## Li2Ba4Cd3P6 in Cmcm, (011) slab
DFT-r2SCAN results
work function φ: 2.54 eV

## Ba2SiTe4 in P21/m
G0W0 from r2SCAN results
computed E_g^G₀W₀: 2.34 eV

## ordered Mg1.5Hg0.5Au in P4/mmm, (103) slab
DFT-r2SCAN results
surface energy γ: 0.80 J/m^2

## La2O in P4/mmm, (110) slab
r2SCAN+rVV10 results
surface energy γ: 0.87 J/m^2

## TbCuSi2 in Cmcm, (150) slab
PET-MAD, on structures that it relaxed and DFT didn't results
remark: on (150), O next to Tb, H to Si and Tb
MLIP activation barrier E_a for dissociation of adsorbed H2O at MLIP-optimized geometries: 0.59 eV
transition-state energy E_TS for dissociative adsorption of H2O (ML force field for both relaxation and energies): -0.28 eV
E_ads(dissociated H2O, adjacent fragments, MLIP//MLIP): -0.96 eV

## Al5Sb3Te3 in Pmm2
r2SCAN+rVV10 results
density ρ: 4.35 g/cm³
E_hull (compound itself excluded from the hull): 7 meV atom⁻¹
atomization energy per atom: 3.50 eV atom⁻¹

## PbMg8Hg8Cd15Se32 in P-4, gap: own, wavelength: 589, thickness: 500
r2SCAN with independent particles and HSEsol's gap, where absorption reaches 1 per μm results
remark: by direct transitions alone, 0.64 eV above the indirect gap
absorption onset (α = 1 μm⁻¹): 1.66 eV

## SrFeSbO5 in Pbam
DFT-HSE06 results
computed E_g^dir: 3.15 eV

## BaCa(CO3)2 in P321
an estimate of Ce³⁺'s light (r2SCAN+U ΔSCF and a learned potential's force constants, scaled to measurement) results
estimated E_em (Ce³⁺, 5d→4f): 3.25 eV

## La4PtSe3 in Cmmm
r2SCAN+rVV10 results
average volume per atom: 28.2 Å³ per atom

## Sc2Nb3Si3 in Amm2, species: O2
DFT-r2SCAN results
−ΔE_rxn for O2 uptake: 12.49 eV per molecule
first-step O2 uptake by mass: 4.8 %

## Li3LaP2 in P-3m1, gap: G0W0, wavelength: 589, thickness: 500
an independent-particle absorption spectrum (r2SCAN, shifted to G0W0's gap) results
computed absorption onset offset E_onset − E_g: 0.51 eV
n at 589 nm: 3.64
refractive-index anisotropy at 589 nm: 0.126

## pyrochlore lutetium titanate, (331) slab
DFT-r2SCAN results
surface energy γ: 1.29 J/m^2

## PdSe in P42/m, (100) surface
DFT-r2SCAN results
surface energy γ: 0.80 J/m^2

## VNi12Ge3 in Im-3m
DFT-r2SCAN results
density ρ: 9.20 g/cm³
E_hull (compound itself excluded from the hull): 8 meV atom⁻¹
atomization energy per atom: 4.74 eV atom⁻¹
N(E_F): 0.36 per eV per atom

## CsRbS in P4/nmm
DFT-HSE06 results
computed E_g^dir: 3.16 eV